- rhombohedral ordered Cd0.5Zn0.5S0.75Se0.25 (space group R3m): r²SCAN cell parameter a 4.003 Å, lattice parameter c 80.03 Å
- Ba5As2 (space group C2/c): r²SCAN volume 42.9 Å³ per atom
- orthorhombic BaMgSi(010) (space group Pnma), 9.5 Å thick film: r²SCAN IP 2.92 eV
- hexagonal Ba5Ca (space group P-62m): HSE06 calculated Eg 0.00 eV
- orthorhombic TaNb2WS8 (space group Pmm2), Br_{S} (next to 1 Nb and 2 Ta), 1 out of 16: r²SCAN+D3(BJ) substitution energy -0.37 eV
- orthorhombic PtNi2 (space group Cmcm): MS-B86bl electronic density of states near the Fermi level (within about 0.2 eV) 1.075 states/eV per atom, degree of spin polarisation around EF -72.59 %, maximum atom-resolved spin moment 0.854 μ_B
- tetragonal ordered Sn0.25Si0.75 (space group P-4m2), Bi_{Sn} (site 2 of 2), 1 out of 6: r²SCAN+SOC substitution energy 1.24 eV
- monoclinic ordered Cd0.8Zn0.2Se0.2Te0.8 (space group Cm), neutral Va_{Cd} (site 2 of 4), relative to the pure elements, supercell of 30 atoms: SCAN+rVV10 (remark: doubtful: it includes the strain energy of another functional's geometry) formation enthalpy 2.90 eV